First-principles data

Q: What does transition-state theory on optB88-vdW//r²SCAN+rVV10 (no better than guessing on published processes) give for the initial uptake of tricarbonyl(trimethylenemethane)ruthenium after the inhibitor aniline (100 Pa; a full layer wherever it stays) on bare Ru(0001) versus methylated amorphous SiO2 (a model of SiOCH), with 2.8 Si-CH3 and 1.4 OH per nm² (precursor at 10 Pa) (remark: r2SCAN+rVV10 missed its lab check on sticking probabilities; first steps on ideal surfaces, not a film's selectivity; one patch of a glass that a learned potential made; the limits are for a further step that takes 1 s or no time; the slab may have a lower form; this approach missed its lab check on selectivity; uptake on Ru(0001) may be too high; uptake on SiOCH is rough)?
A: The log10 uptake-rate ratio, Ru(0001) over SiOCH, at 250 °C (lower bound) is 7.5, the log10 uptake-rate ratio, Ru(0001) over SiOCH, at 350 °C (lower bound) is 7.0, the upper estimate of log10 of the uptake rate on Ru(0001) relative to SiOCH at 250 °C is 9.1 and the upper estimate of log10 of the uptake rate on Ru(0001) relative to SiOCH at 350 °C is 10.5.